DFT results

Crystal  Space group  System  Method  Remark  Result
SiHOH(ads) → SiOH(ads) + H(ads) on the W(110) surface  -  -  rev-vdW-DF2  not checked against measurements  ΔE_rxn (species adsorbed separately) -0.41 eV
clean molybdenum (110) surface  -  reaction Cl* + SiMe3* → SiMe3Cl (ligand's removal by a reducing agent's fragment; following SiMe3Cl → SiMe3* + Cl*; the grafted Si is bonded to three Mo of the surface), cell cross-section 1.12 nm² parallel to the surface  r2SCAN+rVV10  -  Bader charge of the reacting Si atom at the transition state 2.59 e; Bader charge of the reacting Cl atom at the transition state -0.71 e
Al7InN8  Cm, #8  C replacing In (C_In), atomically ordered alloy  DFT-r2SCAN  -  distance between C and its nearest neighbor N in the +1 charge state 1.57 angstrom; C off-site displacement, q = +1 0.03 angstrom; distance between C and its nearest neighbor N in the 0 charge state 1.47 angstrom; C off-site displacement, q = 0 0.65 angstrom; distance between C and its nearest neighbor N in the -1 charge state 1.58 angstrom; C off-site displacement, q = -1 0.96 angstrom
gas-phase ion-pair formation e⁻ + BEtCl → BEt⁺ (rearranged) + Cl⁻ + e⁻  -  -  B2GP-PLYP-D3(BJ)//ωB97X-D3(BJ)  not checked against measurements  0 K thermochemical limit for the reaction 9.06 eV
Ru(0001) (clean surface)  -  reaction [C4H7O]* + HfCp(NMe2)3 → NMe2* + [C4H7O]Hf(C5H5)(NMe2)2* (HfCp(NMe2)3 = (cyclopentadienyl)tris(dimethylamido)hafnium) at a full inhibitor layer of butanal (bound by butanal → C4H7O* + ½ H2; 3.8 per nm²), cell footprint 1.57 nm²  rev-vdW-DF2//r2SCAN+rVV10  not checked against measurements; a product has no bond to the surface, and might desorb  reaction energy from the separated reactants to the adsorbed products -0.33 eV
clean Si-Co-Si trilayer-terminated CoSi2(111)  -  surface Si atom (bonded to H, 3 Co and 3 Si; level with the adsorbate-free surface's top heavy atom) beside reacted GeH4 (split into GeH2 (on Co and Si) and 2 × H (on Si)), coverage 0.91 × 10¹⁴ cm⁻²  RPBE ΔSCF on r2SCAN+rVV10 geometries  its lab check passed, but had no case like this; other products may be lower  Si 2p3/2 binding energy (referenced to the Fermi level, calibrated to one measured line) 99.09 eV; Si 2p3/2 BE shift from the substrate signal -0.41 eV
SiBrI3 adsorbed on the Si-terminated TiSi(210) surface (b < c < a)  -  -  optB88-vdW//rev-vdW-DF2  the same calculation in rev-vdW-DF2 missed its lab check on binding energies; an adsorbate has partly split; some starts fell apart, so it may be short-lived  Gibbs adsorption energy within the harmonic approximation at 200 °C and 10 Pa -1.21 eV; Gibbs adsorption energy within the harmonic approximation at 300 °C and 10 Pa -0.95 eV; Gibbs adsorption energy within the harmonic approximation at 400 °C and 10 Pa -0.69 eV
isolated neutral Li–Y diatomic system  -  head-on impact, CM-frame energies, lowest electronic state obtained  scalar-relativistic MP2  not checked against measurements  r_min at 1 eV 2.079 angstrom; r_min at 30 eV 1.027 angstrom; r_min at 100 eV 0.725 angstrom; r_min at 300 eV 0.501 angstrom; r_min at 1000 eV 0.3069 angstrom; r_min at 3000 eV 0.1764 angstrom
isolated neutral As–Tl diatomic system  -  lowest electronic state found, relative to the separated-atom limit  scalar-relativistic Hartree-Fock  not checked against measurements; lacks spin-orbit coupling, which matters here  interaction potential at an internuclear distance of 1.1 Å 142.8 eV; interaction potential at an internuclear distance of 1.2 Å 91.23 eV; interaction potential at an internuclear distance of 1.3 Å 59.18 eV; interaction potential at an internuclear distance of 1.4 Å 38.87 eV; interaction potential at an internuclear distance of 1.5 Å 25.77 eV; interaction potential at an internuclear distance of 1.6 Å 17.20 eV
gas-phase reaction SeMe(NEt2) → SeMe + NEt2  -  -  a collision-limit estimate on CCSD(T)//PBE0-D3(BJ)  not checked against measurements  log10(k∞,max/s⁻¹) at 200 °C -3.3; log10(k∞,max/s⁻¹) at 300 °C 0.6; log10(k∞,max/s⁻¹) at 400 °C 3.3
monoclinic HfO2  P21/c  Cu on Hf's site, net spin 2 μB at charge -1 and 1 μB at charge -2, in a metastable form at charge -1  DFT-HSE06  the host also self-traps holes; from an extrapolated curve; such barriers missed their lab check, and real ones can be far lower  classical h⁺ capture barrier (CCD curve crossing, q_initial = -2) 0.00 eV; nonradiative hole capture barrier in the Marcus approximation, charge state -2 before capture 0.00 eV
surface reaction CH3C(CH2)CH2_ads → CH3C(CH)CH2_ads + H_ads on RhAl(110), Al/Rh termination  -  -  RPBE//rev-vdW-DF2  not checked against measurements  ΔE_rxn (species adsorbed separately) 0.41 eV